DFT results

PBEsol on r2SCAN geometries gives one impact of a neutral 25 eV Ar atom on α-cristobalite SiO2(101) at a coverage of 4.9 F/nm² (0° incidence, line of flight 0.67 Å from F located 0.9 Å above the top and 1.21 Å from Si located 0.6 Å under the top, surface temperature 0 K) (remark: not checked against measurements; one trajectory, not a mean) a permanent energy change of the relaxed substrate and any sputtered or scattered species at rest, referenced to the unbombarded substrate and free projectile of 3.04 eV. RPBE on r2SCAN geometries predicts that one impact of a neutral 25 eV Ne atom on bare Si(100), with buckled dimers (p(2×2)) (incident along the normal, on a line that passes 1.79 Å from Si at the top and 0.84 Å from Si 1.4 Å below the top, slab at 0 K) (remark: not checked against measurements; one trajectory, not a mean; too near zero to tell its sign) has a permanent energy change of the relaxed substrate and any sputtered or scattered species at rest, referenced to the unbombarded substrate and free projectile of 0.35 eV.